Formula	Symmetry	Method	Elastic stiffness constant C<sub>11</sub> [GPa]	Elastic stiffness constant C<sub>12</sub> [GPa]	Elastic stiffness constant C<sub>13</sub> [GPa]	Elastic stiffness constant C<sub>33</sub> [GPa]	Elastic stiffness constant C<sub>44</sub> [GPa]	Elastic stiffness constant C<sub>66</sub> [GPa]
Sr2MgGa	P4/mmm	DFT-r2SCAN	41.1	18.5	19.8	34.6	28.1	20.2